trigonal TiHf2CN2 [#156], neutral v_N defect (site 1 of 4), 36 atoms/cell by PBE -> density of states within about 0.4 eV of the Fermi energy 0.303 states/eV per atom
orthorhombic TaHfSi [#69] by revPBE -> density of states within about 0.4 eV of the Fermi energy 0.530 states/eV per atom
tetragonal Zn2Mg2BaSi3 [#115] by r2SCAN -> density of states within about 0.4 eV of the Fermi energy 0.139 states/eV per atom
tetragonal ordered Hf0.8Ti0.2N [#139] by PBE -> density of states within about 0.4 eV of the Fermi energy 0.334 states/eV per atom
hexagonal ordered Ta0.5Nb0.5C [#187], W_Nb defect, 1 out of 8 by PBE -> density of states within about 0.4 eV of the Fermi energy 0.407 states/eV per atom
tetragonal Al3Ru2 [#139], Ge_Al defect (next to 9 Al and 5 Ru), 1 out of 15 by optB88-vdW -> density of states within about 0.4 eV of the Fermi energy 0.286 states/eV per atom
Ir2NiSi6 [C2/m], neutral Ni-on-Si antisite (next to 2 Ir, 2 Ni and 6 Si), 36-atom cell by revPBE -> density of states within about 0.4 eV of the Fermi energy 0.373 states/eV per atom
cubic Ir3Mo [#221], neutral H_i defect, 32 atoms/cell by PBEsol -> density of states within about 0.4 eV of the Fermi energy 0.762 states/eV per atom
trigonal AlCuAg [#156], neutral v_Cu defect, 27 atoms/cell by PBE+rVV10L (remark: doubtful: the k-mesh, or the interpolation on it, may be too coarse) -> density of states within about 0.4 eV of the Fermi energy 0.312 states/eV per atom
hexagonal NiCo [#187], Ir_Co defect, 1 out of 18 by PBEsol -> density of states within about 0.4 eV of the Fermi energy 1.153 states/eV per atom, spin polarization around the Fermi energy -65.02 %, total spin moment per cell 41.06 μ_B, largest atomic spin magnetic moment 1.695 μ_B
CaZrIn3Sn3 [P4mm], neutral Ca vacancy, 32-atom cell by r2SCAN -> density of states within about 0.4 eV of the Fermi energy 0.499 states/eV per atom
monoclinic Al6Tl6Mg17 [#5], neutral v_Mg defect (site 2 of 9), 29 atoms/cell by vdW-DF (remark: doubtful) -> density of states within about 0.4 eV of the Fermi energy 0.340 states/eV per atom
monoclinic ordered Zr0.5Ti0.5Si2 [#6] by PBEsol -> density of states within about 0.4 eV of the Fermi energy 0.271 states/eV per atom
SnGe2 [P3m1], neutral Ge-on-Sn antisite (site 2 of 2), 24-atom cell by PBE -> density of states within about 0.4 eV of the Fermi energy 0.102 states/eV per atom
tetragonal HgCuBa2S4 [#123], P_S defect (5-fold site), 1 out of 16 by PBEsol (remark: doubtful) -> density of states within about 0.4 eV of the Fermi energy 0.204 states/eV per atom
phi-In2Ag [#140], neutral v_Ag defect, 24 atoms/cell by r2SCAN -> density of states within about 0.4 eV of the Fermi energy 0.417 states/eV per atom
A15 PtMo3 [#223] by TPSS -> density of states within about 0.4 eV of the Fermi energy 0.993 states/eV per atom
tetragonal LiInO [#123], neutral In_i defect, 24 atoms/cell by rev-vdW-DF2 -> density of states within about 0.4 eV of the Fermi energy 0.147 states/eV per atom
orthorhombic RuCoNbTi [#74] by r2SCAN -> density of states within about 0.4 eV of the Fermi energy 0.490 states/eV per atom, spin polarization around the Fermi energy 42.63 %, largest atomic spin magnetic moment 1.693 μ_B
hexagonal Al5Mo [#182] by PW91 -> density of states within about 0.4 eV of the Fermi energy 0.203 states/eV per atom
orthorhombic NiCoSi2 [#26] by PBEsol -> density of states within about 0.4 eV of the Fermi energy 0.350 states/eV per atom
rhombohedral In2NAs [#160], Sn_In defect (3-fold site), doped with 7.14% tin by PBEsol -> density of states within about 0.4 eV of the Fermi energy 0.207 states/eV per atom
trigonal ordered GaP0.5Sb0.5 [#156], Te_Sb defect, 1 out of 9 by PBE+D3(BJ) (remark: doubtful) -> density of states within about 0.4 eV of the Fermi energy 0.122 states/eV per atom
β-gold monoselenide [#12], neutral Se_Au defect (4-fold site), 36 atoms/cell by r2SCAN+D3(BJ) -> density of states within about 0.4 eV of the Fermi energy 0.201 states/eV per atom
tetragonal AlPt3 [#127], Sn_Al defect, doped with 12.5% tin by PBE (remark: doubtful: the average over energy may be far from the value at the Fermi level itself, and can even change the other way) -> density of states within about 0.4 eV of the Fermi energy 0.504 states/eV per atom
monoclinic ordered W0.75Mo0.25Si2 [#10], Hf_W defect (site 1 of 2), 1 out of 6 by PBE -> density of states within about 0.4 eV of the Fermi energy 0.228 states/eV per atom
hcp ruthenium by WC -> density of states within about 0.4 eV of the Fermi energy 0.808 states/eV per atom
cubic PtBaSi [#198], neutral v_Pt defect, 24 atoms/cell by LDA -> density of states within about 0.4 eV of the Fermi energy 0.346 states/eV per atom
tetragonal AuSrSi3 [#107], neutral v_Sr defect, 25 atoms/cell by RPBE -> density of states within about 0.4 eV of the Fermi energy 0.330 states/eV per atom
MoGeSi [I4mm], Sb substituting for Ge, 1 in 9 by PBEsol -> density of states within about 0.4 eV of the Fermi energy 0.202 states/eV per atom
Ga6PNAs3Sb [P1], Si substituting for As (site 3 of 3), 1 in 12 by r2SCAN -> density of states within about 0.4 eV of the Fermi energy 0.083 states/eV per atom
orthorhombic zirconium diarsenide [#62] by PBE -> density of states within about 0.4 eV of the Fermi energy 0.191 states/eV per atom